DFT results

MgCuZn2O4 (Pm, monoclinic); DFT (LDA); ρ 5.181 g/cm³; mean nearest-neighbor separation 1.931 Å; lattice parameter a 5.087 Å; b 3.199 Å; c-axis lattice parameter 11.13 Å; β (conventional cell) 90.11 °
Co23B6 (Fm-3m, cubic), C(i)^{×} center, in the cobalt-rich limit, using a cell of 29 atoms; vdW-DF-cx (remark: doubtful: it includes the strain energy of another functional's geometry); formation energy E_f 0.59 eV
Ti2WMoS8 (Pmm2, orthorhombic); PBE+D3(BJ); formation energy from the elements -1.06 eV per atom
BaSrSnTiO6 (F-43m, cubic); RPBE; electron effective mass m* 0.47 mₑ